[DFT-PBEsol] Y10CuAu [I4/mmm, tetragonal] (remark: without LO-TO splitting): highest optical phonon frequency at Γ = 153 cm^-1
[HISS] NbIrTiAl [F-43m, cubic] (remark: not the ground state; without LO-TO splitting): highest optical phonon frequency at Γ = 326 cm^-1
[DFT-PBEsol] Mg4NbBiN6 [Cm, monoclinic] (remark: without LO-TO splitting): highest optical phonon frequency at Γ = 802 cm^-1
[DFT-PBEsol] AlB2P2As [Imm2, orthorhombic], at 5 GPa (remark: without LO-TO splitting): highest optical phonon frequency at Γ = 715 cm^-1
[DFT-PBEsol] NbNiCd [F-43m, cubic] (remark: without LO-TO splitting): highest optical phonon frequency at Γ = 231 cm^-1
[DFT-PBEsol] ordered InSe0.5S0.5 [P2/m, monoclinic] (remark: doubtful: it relaxed to a cell whose proportions differ from the given one's by over 8%; without LO-TO splitting): highest optical phonon frequency at Γ = 300 cm^-1
[DFT-PBEsol] CsMgAgS2 [Cmme, orthorhombic], -1.5% biaxial strain in the (010) plane (remark: without LO-TO splitting): highest optical phonon frequency at Γ = 390 cm^-1
[DFT-r2SCAN] Cd4SSe2Te [I-42m, tetragonal] (remark: without LO-TO splitting): highest optical phonon frequency at Γ = 262 cm^-1
[DFT-PBEsol] Ti3GaAl2 [Cmmm, orthorhombic] (remark: without LO-TO splitting): highest optical phonon frequency at Γ = 330 cm^-1
[DFT-PBEsol] Na2YBiTe3Se [Pm, monoclinic], -1% biaxial strain in the (010) plane (remark: without LO-TO splitting): highest optical phonon frequency at Γ = 179 cm^-1
[DFT-r2SCAN] Sc2S2Te [Immm], +3% biaxial strain in the (100) plane (remark: without LO-TO splitting): highest optical phonon frequency at Γ = 290 cm^-1
[PET-OMat-S (machine-learned potential)] TiNbPtAl5 [Pmm2, orthorhombic] (remark: without LO-TO splitting): highest optical phonon frequency at Γ = 364 cm^-1